DFT results

| Compound | Symmetry | Case | Method | Remark | Result |
|---|---|---|---|---|---|
| CaBi2SiO6 | R3 | - | LMBJ | - | effective mass of electrons 0.75 m_e |
| Cs2PbZn2S4 | C2/m | - | r2SCAN-L | - | hole effective mass mh* harmonically averaged over directions 1.272 m_e |
| Zn3Sn3S4Se2 | C2/m | - | PET-MAD-S 1.6 (machine-learned potential) | - | volume per atom 21.6 A^3/atom |
| Nb6Ga2C | I4/mmm | - | PET-OMat-S (machine-learned potential) | - | C44 67.12 GPa; ν_VRH 0.361; polycrystalline P-wave velocity 5.520 km s⁻¹; S-wave velocity of the polycrystalline material 2.576 km s⁻¹; elastic-constant Debye temperature TD 338.4 K |
| EuZn | Pnma | on the lattice of EuAg | DFT (r2SCAN) | - | K0 26 GPa |
| Bi2Se5 | C2/m | - | BEEF-vdW | - | theoretical lowest direct bandgap 0.556 eV |
| stibnite antimony trisulfide | - | - | rev-vdW-DF2 | - | effective mass of electrons 0.44 m_e |
| Ti4TaC5 | I4/m | at 15 GPa | DFT (LDA) | - | density of states N(E) averaged over approximately EF ± 0.2 eV 0.218 states/eV per atom |
| MgTiFe4 | F-43m | +0.5% axial strain in the [111] direction | DFT-PBEsol | doubtful | volume per atom 12.4 A^3/atom |
| WSi | P213 | - | OFR2 | - | ΔEf -0.16 eV atom⁻¹ |
| lead metavanadate | Pmma | - | MACE-MPA-0 (machine-learned potential) | without LO-TO splitting | top zone-centre optical mode 737 cm^-1 |
| Y2Cu4As5 | I4/mmm | - | DFT-PBEsol | - | lowest Γ-point phonon frequency excluding acoustic modes (imaginary reported as negative) 60.13 cm^-1 |
| Cu4RuAl5 | P4/mmm | - | SOGGA11 | - | density of states N(E) averaged over approximately EF ± 0.2 eV 0.227 states/eV per atom |
| Ta3Rh5 | Cmmm | - | mBEEF | - | density of states N(E) averaged over approximately EF ± 0.2 eV 0.725 states/eV per atom |
| ordered Ba0.25Ca0.75O | Cmmm | - | hybrid DFT (HSE06) | - | maximum first-shell bond length around oxygen 2.612 Å |
| Ga6NPAs4 | Pm | - | MACE-MPA-0 (machine-learned potential) | - | elastic-constant Debye temperature TD 312.4 K |